Computed values

Compound; Case; Method; Remark; Result
hydrogen interstitial (H_i) in amorphous Ga-Zn oxide with Ga:Zn = 5:1; 174-atom supercell, sample 1; HSE06 + transition-state theory with r2SCAN prefactors; "a learned potential made the glass; the activation energy is too high, to judge by measurements"; "activation energy for defect diffusion (charge +1, 100–400 °C) 1.36 eV; Arrhenius pre-exponential of the diffusivity as log10(D0 in cm²/s), q = +1, T = 100–400 °C -1.6"
Si(001)-(2×1) with spectator H adatoms and a single Ge atom in the closest equivalent top-layer site without a direct bond to the reaction site; reaction SiH2Cl2(g) → SiH2Cl* + Cl* (dissociative adsorption) at the two atoms of one dimer (bare Si and bare Si), 2.36 nm² slab cell; r2SCAN+rVV10; -; "d(Si–Si) at the TS (bond formed) 3.02 angstrom; d(Cl–Si) at the TS (bond formed) 2.39 angstrom; transition-state interatomic distance of the Si–Cl bond broken in the reaction 2.17 angstrom; lower bound on the size of the imaginary frequency along the reaction coordinate at the TS 60 1/cm"
the Al adatom on Al/Y-terminated D019 Al3Y(0001); ideal cut; DFT-r2SCAN; "not checked against measurements; this ideal face wouldn't be stable in equilibrium"; "attempt frequency (Vineyard) 35 THz; magnitude of the imaginary frequency at the saddle point 2.6 THz"
amorphous In-Ga oxide (In:Ga = 3:1); "O atom (of a hydroxyl; neighbours In at 2.12 Å (which has 5 O), In at 2.28 Å (6 O), In at 2.30 Å (6 O); H at 0.987 Å; 0.99 Å from the defect) at interstitial H (charge +1; as a hydroxyl; nearest metals In at 2.4 Å, Ga at 2.7 Å, In at 2.7 Å, In at 2.8 Å and In at 2.9 Å), 1 eV broadening, energy scale calibrated to ZnO's measured peak"; LAK with a full core hole on r2SCAN geometries; "such values missed their lab check; a learned potential made the glass"; "onset energy of the oxygen K-edge NEXAFS spectrum at the 0.25 Mb level 533.48 eV; center of mass of the O K-edge XAS spectrum between 528 and 548 eV 539.36 eV; O K-edge NEXAFS peak position (1st of 2) 536.8 eV; energy of the 2nd of 2 peaks in the O K-edge XANES 540.6 eV"
bare (110) face of NiAl; C atom (bonded to 3 H and C) of intact adsorbed EtSH, 1.08 nm⁻² coverage; r2SCAN on r2SCAN+rVV10 geometries; -; atoms-in-molecules (AIM) charge on C in the ground state 0.04 e
bare Cu(111); "surface Cu atom (bonded to 9 Cu, and to Cl of the adsorbate; level with the adsorbate-free surface's top heavy atom; one of 4 alike) beside reacted Si(nPr)Cl3 (split into C3H7Cl2Si (on Cu) and Cl (on Cu)), coverage 1.14 per nm²"; r2SCAN on r2SCAN+rVV10 geometries; other products may be lower; "atoms-in-molecules (AIM) charge on Cu in the ground state 0.13 e; Q_Bader of Cu (final state, incl. core-hole charge) 0.63 e; max–min spread in initial-state Cu 2p3/2 chemical shifts among like atoms 0.07 eV"
bare monoclinic WO3(001); ordered monolayer of the amine C18H39N (R-NH2 → RNH2*, R = octadecyl), 1.84 molecules per nm², 1 per cell; r2SCAN+rVV10 on rev-vdW-DF2 geometries; not checked against measurements; reaction energy per molecule relative to the uncoated surface and gas-phase molecules (negative = favorable) -2.96 eV
bare (110) face of RuAl; "F atom (bonded to Ta; F-Ta 1.87 Å) of intact adsorbed TaF5, 1.00 nm⁻² coverage"; PBEsol ΔSCF on r2SCAN+rVV10 geometries; not checked against measurements; core-level shift (CLS) of F 1s, after addition of the surface's pre-adsorption work function, with respect to F bonded to Ta and 1.84 Å from its heavy neighbour in the free TaF5 molecule -3.86 eV